DFT results

We ran LDA on Sn₂CdPbTe₂Se₂ (Pmmm, orthorhombic) and found that its volume per atom is 27.5 Å³/atom.
We ran PBEsol on BaMgBiBr (R-3m) and found that its lowest optical phonon frequency at Γ (imaginary shown as negative) is 36.17 cm⁻¹.
When Hg₄Br₅ClI₂ (Fmm2, orthorhombic) is calculated with HSE06+D3(BJ), the me* is 0.25 m_0.
We ran r2SCAN on NbSe (P6̄m2, hexagonal) and found that its volume per atom is 17.8 Å³/atom.
We ran TM on L12 Fe3Pt (Pm-3m) and found that its calculated energy gap is 0.00 eV.
When MgBa₄Te₅ (I4/mmm, tetragonal) is calculated with PBEsol, the volume per atom is 39.2 Å³/atom.
When Zn₂AcPAs₂N₂ (Fmm2, orthorhombic) is calculated with PET-OMat-S (machine-learned potential), the volume per atom is 17.8 Å³/atom.
We ran PET-MAD-S 1.6 (machine-learned potential) on RbLiGeF6 (P312) and found that its lowest optical phonon frequency at Γ (imaginary shown as negative) is 68.08 cm⁻¹.
We ran HISS+SOC on ZnInTlMgF₆ (F4̄3m, cubic) and found that its calculated energy gap is 4.11 eV.
When AuGdF₆ (R3̄, rhombohedral) is calculated with r2SCAN (remark: doubtful: it relaxed to a cell whose proportions differ from the given one's by over 8%), the volume per atom is 16.1 Å³/atom.
When M'-TaLuO₄ is calculated with PBEsol, the vt (polycrystal) is 2.683 km/s and the Debye temperature from elastic constants is 391.7 K.
When Ni₂BaSi (Pmmn, orthorhombic) is calculated with HSE12, the calculated energy gap is 0.00 eV.
When AlAu₂ (P6₃/mmc, hexagonal) is calculated with PBEsol, the electronic DOS in a window of about ±0.2 eV centered on the Fermi energy is 0.293 states/eV per atom.
When TiHf2CN2 (I4mm) is calculated with r2SCAN+SOC, the electronic DOS in a window of about ±0.2 eV centered on the Fermi energy is 0.313 states/eV per atom.
When GaInMg₄As₂N₈ (Pm, monoclinic) (on the lattice of Mg4InGaSb2N8) is calculated with r2SCAN, the lowest optical phonon frequency at Γ (imaginary shown as negative) is 117.0 cm⁻¹, the relative permittivity εr (electronic contribution, averaged over directions) is 5.159 and the mean long-wavelength refractive index is 2.271.
When WBaS₄ (I4₁/a, tetragonal) is calculated with LDA, the formation energy is -1.11 eV/atom.
When SrB2SiO6 (R-3) is calculated with r2SCAN, the volume per atom is 10.2 Å³/atom.
When ReWTa₄ (P4/mmm, tetragonal) is calculated with HSEsol (remark: without LO-TO splitting), the maximum zone-center phonon frequency (no LO-TO splitting) is 209 cm⁻¹.
When dolomite-type MgSrC₂O₆ (+2% biaxial strain in the (0001) plane) is calculated with r2SCAN+D3(BJ), the ε(0) is 9.2.
When WNb₅ (C2/m, monoclinic) is calculated with r2SCAN, the electronic DOS in a window of about ±0.4 eV centered on the Fermi energy is 1.173 states/eV per atom and the highest Γ-point phonon frequency of the simulation cell is 216.2 cm⁻¹.
When Tl₂AsBi (I4̄2d, tetragonal) is calculated with PET-OMAD-S (machine-learned potential), the formation energy is 0.21 eV/atom.
When Mg₄Ca₂Eu₅Ba (I4/mmm, tetragonal) is calculated with PBEsol, the density is 4.231 g/cm^3, the average nearest-neighbor distance ⟨dNN⟩ is 3.484 angstrom, the a is 5.708 angstrom, the cell length c is 25.89 angstrom, the mean interatomic distance between barium and its 8 nearest neighbouring atoms is 3.578 angstrom and the mean interatomic distance between europium and its 8 nearest neighbouring atoms is 3.584 angstrom.
When CrYO₃ (R3̄c, rhombohedral) is calculated with PBEsol (remark: not the ground state), the density is 5.858 g/cm^3, the average nearest-neighbor distance ⟨dNN⟩ is 2.003 angstrom, the a is 5.423 angstrom, the cell length c is 12.61 angstrom and the avg. NN distance at the Y site (3 neighbors) is 2.200 angstrom. Measurements on CrYO3 (perovskite, Pnma) find a density of 5.746 g/cm³ (from unit-cell volume).
We ran r2SCAN on SnHgCuAgSe₄ (I4̄, tetragonal) (remark: doubtful) and found that its phonon thermal conductivity κph in the plane normal to c at 300 K is 1.031 W/m·K.